Simulation summary

amorphous TiO2 with 4.1 OH per nm², carrying the product of O-H* + MoO2(acac)2 → O-MoO2(acac)* + Hacac, reaction MoO2(acac)* + H2 → (MoO2(acac)·H2)* (with its H-H bond parted), 1.46 nm² cell, gas at 10 Pa by transition-state theory on optB88-vdW//r²SCAN+rVV10 (remark: not checked against measurements; a structure isn't fully relaxed; one patch of a glass that a learned potential made; the precursor's own reaction is doubtful; with estimated vibrations) -> lg(r_net / s⁻¹) per site, competing pathways excluded, T = 150 °C -19.8, lg(r_net / s⁻¹) per site, competing pathways excluded, T = 250 °C -15.4, lg(r_net / s⁻¹) per site, competing pathways excluded, T = 350 °C -13.2, lg(r_net / s⁻¹) per site, competing pathways excluded, T = 450 °C -12.8